Computed values

* Cs3Ho2Cl9 in R-3c: r2SCAN+rVV10 (remark: 4f levels left out) calculated smallest direct gap 5.42 eV
* orthorhombic calcium metagermanate perovskite: r2SCAN calculated smallest direct gap 2.96 eV
* LiZnAlF6 in P-31c: r2SCAN formation energy from the elements -3.3 eV/atom
* three-coordinated O vacancy next to Ti and Mg dopants in the polar phase of HfO2 (Δμ(O) = −4.5 eV): VASP (HSE06 single points, Freysoldt) (remark: Fermi level 2 eV below the conduction edge) formation energy E_f 1.86 eV
* Li3TaO4 in I-43m: r2SCAN formation energy from the elements -2.7 eV/atom
* chalcopyrite MgSnAs2 in I-42d: r2SCAN+rVV10 magnetization M 0.0 μB/atom
* ZnTe incorporating 3% MgTe and 10^17.7 lithium atoms per cm³, grown at 1000 °C with anion share 0.55 under a hydrogen pressure of 10^0 bar and subsequently heat-treated at 450 °C: HSE (33% exact exchange) defect and phase energies in mass action μ − μ_sat -0.755 eV
* Ba6Ta2O11 in Cm: r2SCAN formation energy from the elements -3.1 eV/atom
* CuZnS2 in P3m1: r2SCAN average volume per atom 18 Å³/atom
* GaAlS3 in Cmc21: r2SCAN+rVV10 formation energy from the elements -1.0 eV/atom
* CaMg2Pd in Cmcm: r2SCAN crystal density 3.51 g/cc, signed distance to the hull of all other phases (positive above) -9 meV per atom, cohesive energy 2.88 eV/atom, density of states at the Fermi energy 0.56 per eV per atom
* Y2Sc2Ru3H2 in I4/mmm: r2SCAN formation energy from the elements -0.5 eV/atom